Computed values

1. wurtzite Al0.67Sc0.33N(0001) film sandwiched between two Mo(110) electrodes under short-circuit boundary conditions, 8 cation planes thick, ordered alloy with zigzag chains of the rarer cation, bcc Mo strained to fit the film, single domain, with Si in place of all the outermost cations at its top interface: PBEsol with a finer k-mesh on r2SCAN+rVV10 geometries (remark: not checked against measurements; an interface reacted) ΔE (P_up state minus P_down state) -0.35 J/m2
2. shorted FeCAP made of (001)-oriented Pca21 Hf0.5Zr0.5O2 and (111)-oriented, titanium-terminated TiN electrodes, 8 cation planes thick, ordered alloy, rock-salt TiN strained to fit the film, abrupt single-domain model, polarization counted from cubic fluorite, with Sc in place of all the outermost cations and 1/2 O removed for each outermost cation at its top interface: PBEsol on r2SCAN+rVV10 geometries (remark: not checked against measurements) ΔE (P_up state minus P_down state) -0.50 J/m2
3. a shorted capacitor of polar (Pca21) Hf0.5Zr0.5O2 (001) between O-ended RuO2(100) electrodes, 8 cation planes thick, ordered alloy, rutile RuO2 strained to fit the film, abrupt single-domain model, polarization counted from cubic fluorite, with 1/2 O added and 1/2 H added for each outermost cation at its top interface: PBEsol with a finer k-mesh on r2SCAN+rVV10 geometries (remark: not checked against measurements; an energy is sensitive to spin) ΔE (P_up state minus P_down state) -0.82 J/m2